{"compound": "Ba2ZnTe2F2", "space_group": "P-4m2", "method": "AK13", "CBM effective mass [mₑ]": 0.41}